First-principles data

According to HISS, a (010)-oriented surface of monoclinic Sc2Ge2Se5 (Cm) (8.2 Å slab) has an electron affinity of 3.35 eV.
At the DFT (PBEsol) level, the (010) surface of CuPdBiSe3 (P212121) (4.0 Å film) shows an electron affinity of 4.81 eV.
At the r2SCAN meta-GGA level, a (001)-oriented surface of monoclinic PbBiO2F (P2_1/m) (14.4 Å slab) shows an electron affinity of 2.06 eV.
At the HSE06 hybrid DFT level, Sb_Te in a sheet of Mo2SSe2Te (Sb doping level: 12.5%) (remark: doubtful) shows an electron affinity of 5.03 eV.